PBEsol gives NaCl-type TmP (remark: doubtful: the cells may be in different spin or electronic states, so their differences needn't come from the stated change) a density of states within about 0.2 eV of the Fermi level of 4.441 states/eV per atom, a mean Fermi velocity of 0.807 10⁵ m/s, a spin polarisation near the Fermi level of -89.07 % and a largest spin moment on one atom of 1.536 μB.
PBEsol gives Y2O3 in P6/mmm (started as P-62m) a density of 4.129 g/cm³, a mean distance to the nearest neighbour of 2.275 Å, a lattice constant a of 5.889 Å, a lattice constant c of 3.024 Å and a shortest distance from Y to another atom of 2.275 Å. In the lab, Y2O3 (Ia-3) shows a density of 5.01 g/cm³ (theoretical density).